## MgIr2O6 (P42/mnm), (110) surface
r²SCAN results
work function Φ: 6.16 eV

## PdAl2 (Im-3m)
r²SCAN results
total magnetic moment per atom: 0.00 Bohr magnetons per atom

## BaLaPd4Ge2Si2 (#123)
r²SCAN results
B_0: 79 GPa

## CdZn4Be3Se8 (#35)
r²SCAN results
B_0: 68 GPa